DFT results

## Sn$_{5}$ZnO$_{6}$ (Pm), atomically thin sheet, 1-layer
r2SCAN results
mean electron mass: 1.49 m_e

## CuI (P3m1)
LDA results
mean electron mass: 0.20 m_e
measured: CuI (F-43m): electron mass 0.33 m_e (from emission band temperature shift, exciton-electron collision emission)

## BiSbTe$_{3}$ (P2/m), atomically thin sheet, 2-layer stack
PBE+D3 results
mean electron mass: 0.09 m_e

## ScInGa2O6 (R3)
PBEsol results
mean electron mass: 0.28 m_e

## WSSe (P-3m1), sheet, 2 layers
PBE+D3(BJ) results
mean electron mass: 0.58 m_e

## Ge4Se3Te (Cmc21)
LDA results
mean electron mass: 0.20 m_e

## Sb$_{2}$O$_{2}$BrI (P4mm), atomically thin sheet, 1-layer
PBE+D3(BJ) results
mean electron mass: 0.22 m_e

## LiBiCl$_{2}$Br$_{2}$ (Cmmm)
PBE+D3(BJ) results
mean electron mass: 0.58 m_e

## β-zirconium nitride iodide, atomically thin sheet, 2-layer stack
optB88-vdW results
mean electron mass: 0.61 m_e

## BaSrTiSnO6 (Pmmm)
PBEsol results
mean electron mass: 0.40 m_e

## Bi$_{2}$Cl$_{5}$F (I4/mmm)
r2SCAN results
mean electron mass: 0.19 m_e

## HgSbSe$_{3}$, atomically thin sheet
PBEsol+D3 results
mean electron mass: 0.14 m_e